SnAgPt2 [Fm-3m] by DFT (r2SCAN) => Re(ε) at 633 nm -4.8, ε″(633 nm) 8.0
WCoSmNaO6 [P2_1] by r2SCAN+U => Co spin moment magnitude (with SOC, without 4f moments) 2.62 μB
TiRhPt3 [C2/m] by DFT (r2SCAN) => partial DOS of Ti 3d states at E_F per eV and Ti atom 0.37, partial DOS of Rh 4d states at E_F per eV and Rh atom 1.36, partial DOS of Pt 5d states at E_F per eV and Pt atom 0.75
Cu3Co(PO4)4 [Pm] by r2SCAN+U => magnetization M 0.00 μB per atom
La8Te4SeS3 [R-3m] by r2SCAN+rVV10 => electronic density of states at the Fermi level N(E_F) 0.32 per eV per atom
La2Ni4IrSb3 [P-4m2] by DFT (r2SCAN) => ⟨V_Bader⟩(La) 21.3 Å^3, ⟨V_Bader⟩(Ni) 14.5 Å^3, ⟨V_Bader⟩(Ir) 22.5 Å^3, ⟨V_Bader⟩(Sb) 23.3 Å^3
CuYCaSi3 [Fmmm] by DFT (r2SCAN) => ε_2 at 0.5 eV excluding the intraband (Drude) term 26, ε_2 at 0.75 eV excluding the intraband (Drude) term 17, ε_2 at 1 eV excluding the intraband (Drude) term 13, ε_2 at 1.25 eV excluding the intraband (Drude) term 9.7, ε_2 at 1.5 eV excluding the intraband (Drude) term 14, ε_2 at 2 eV excluding the intraband (Drude) term 17
TaLaCa2O6 [R-3] by DFT (r2SCAN) => incompressibility 134 GPa
Na2S5 [Pnma] by r2SCAN + spin-orbit coupling => spin splitting ΔE_VB 0.00 meV, α (VB spin splitting) 0.00 eV Å, conduction-band spin splitting 0.00 meV, conduction-band spin-splitting coefficient α 0.00 eV Å
Nb2Sr4O9 [C2/c] by DFT (r2SCAN) => average volume per atom 14.3 Å³/atom
V3Fr2O8 [P4bm] by r2SCAN+U => electron band mass 10.00 m_e
WNb4Si3 [I4/mcm] by DFT (r2SCAN) => average volume per atom 15.6 Å³/atom
CrBiSe3 [P2_1/m] by r2SCAN+rVV10 => minimum chromium–selenium bond distance d_min 2.57 angstrom, minimum bismuth–selenium bond distance d_min 2.74 angstrom
ScHfAg [C2/m] by DFT (r2SCAN) => electronic density of states at the Fermi level N(E_F) 0.72 per eV per atom
GdBaLiS3 [Cmcm] by DFT (r2SCAN) => electron occupation of the 5p subshell per barium atom 6.0, barium 5p band centre (filled states only, valence band top at zero) -11.98 eV, electron occupation of the 5d subshell per gadolinium atom 1.9, electron occupation of the 4f subshell per gadolinium atom 7.1, gadolinium 4f band centre (filled states only, valence band top at zero) -3.80 eV, electron occupation of the 3p subshell per sulfur atom 5.1
Sr3AsN [P2_1/m] by r2SCAN+rVV10 => principal component of the electric field gradient at the arsenic site 5.29 ×10²¹ V/m², asymmetry parameter of the electric field gradient at As 0.02, As quadrupolar coupling magnitude 39.8 MHz, highest As NQR frequency 19.9 MHz, principal component of the electric field gradient at the nitrogen site 2.09 ×10²¹ V/m², asymmetry parameter of the electric field gradient at N 0.77
NiNbTa [Fddd] by DFT (r2SCAN) => electron occupation of the 5d subshell per tantalum atom 4.0, occupied Ta 5d band center relative to the Fermi level -2.14 eV, electron occupation of the 4d subshell per niobium atom 4.3, occupied Nb 4d band center relative to the Fermi level -2.11 eV, electron occupation of the 3d subshell per nickel atom 8.7, occupied Ni 3d band center relative to the Fermi level -2.78 eV
NaSi2N3 [Cmc21] by DFT (r2SCAN) => shear modulus G 125 GPa, Young's modulus of elasticity 311 GPa, lateral contraction ratio ν 0.24, calculated density 3.18 g/cm3, bulk modulus B 199 GPa, A^U 0.29
LiFe(HPO3)2 [I-42d] by r2SCAN+U => mean local plus induced spin moment per Fe atom 5 μB
spinel MgGd2Se4 by r2SCAN+rVV10 => average Gd Bader charge 1.87 e, average Mg Bader charge 1.66 e, average Se Bader charge -1.35 e
Ir2SmB2 [Fddd] by DFT (r2SCAN) => C_abs/V of a small sphere in water (400–700 nm) 11 μm²/μm³, C_abs/V of a small sphere in water (700–1350 nm) 10 μm²/μm³
Ga3CoNa3O8 [R-3m] by r2SCAN + spin-orbit coupling => magnetocrystalline anisotropy energy per unit volume 0.076 MJ/m³, MAE 0.076 meV per magnetic atom, spin magnetization μ₀M 0.07 T
SnAg2BaF8 [P2/m] by DFT (r2SCAN) => incompressibility 42 GPa
FeAsO4 [Imma] by hybrid DFT (HSE06) => calculated energy gap 3.59 eV
Pb3O2Br2 [Pnma] by r2SCAN+rVV10 => minimum lead–oxygen bond distance d_min 2.24 angstrom, minimum lead–bromine bond distance d_min 3.05 angstrom
Mn5VNb2B2 [P4/mbm] by DFT (r2SCAN) => average volume per atom 11.8 Å³/atom
Hf2MnCaN4 [Cmcm] by hybrid DFT (HSE06) => calculated smallest direct band-gap energy E_g,dir 0.93 eV
Ag2CdGeS4 [Pmn21] by DFT (r2SCAN) => average Ag Bader charge 0.44 e, average Cd Bader charge 0.96 e, average Ge Bader charge 1.43 e, average S Bader charge -0.82 e
Rh4Sr2Sb3As [P-4m2] by DFT (r2SCAN) => partial DOS of Sr 4d states at E_F per eV and Sr atom 0.35, partial DOS of Rh 4d states at E_F per eV and Rh atom 0.58, partial DOS of Sb 5s states at E_F per eV and Sb atom 0.041, partial DOS of Sb 5p states at E_F per eV and Sb atom 0.39, partial DOS of As 4s states at E_F per eV and As atom 0.084, partial DOS of As 4p states at E_F per eV and As atom 0.26
AcInTeO6 [P-31c] by DFT (r2SCAN) => electron band mass 0.42 m_e
Rh3Ni2V3 [Immm] by DFT (r2SCAN) (remark: metallic, and in good metals electrons carry most of the heat) => B/G ratio 2.38, speed of sound (longitudinal) 6.19 km/s, transverse elastic wave velocity v_t 3.22 km/s, average speed of sound 3.60 km/s, Debye temperature 459 K, glass limit of κ_lat 1.3 W/m·K
NiCoZr3 [C2/m] by DFT (r2SCAN) => nearest-neighbour spacing d(Ni–Ni) 2.30 angstrom, minimum zirconium–cobalt bond distance d_min 2.48 angstrom